According to PBEsol ΔSCF on r²SCAN+rVV10 geometries, a C atom (bonded to 3 H and C; 1.9 Å above the adsorbate-free surface's top heavy atom; one of 7 alike) of intact adsorbed Hf(NEt2)4 on hydroxylated (-111) surface of monoclinic HfO2 with 2.3 terminal and 2.3 bridging OH groups per nm² (θ = 0.57 nm⁻²) (remark: not checked against measurements; at best metastable, as a reacted form is lower) has a core-level C 1s binding-energy shift (relative to C bonded to 3 H and C in gaseous Hf(NEt2)4) of -0.77 eV.